DFT results

Mo1 O6 V3 (#146); r²SCAN+U+rVV10; lowest optical vibration: 207 cm⁻¹
Ge1 Ni1 O3 (#148); r²SCAN; lowest optical vibration: 179 cm⁻¹
Ba2 In1 Se5 Y1 (#36); r²SCAN+rVV10; lowest optical vibration: 38 cm⁻¹; highest vibration at Γ, with the longitudinal shift: 250 cm⁻¹
cobalt gallate (#227); r²SCAN+U; lowest optical vibration: 134 cm⁻¹
Mg3 O4 V1 (#221); r²SCAN+U; lowest optical vibration: 245 cm⁻¹
Ba5O(AsO4)3 (P63/m); r²SCAN; lowest optical vibration: 39 cm⁻¹
Mg2 Mn1 O6 W1 (#146); r²SCAN+U; lowest optical vibration: 157 cm⁻¹
Fe7 O18 Ti5 (#1); r²SCAN+U+rVV10; lowest optical vibration: 118 cm⁻¹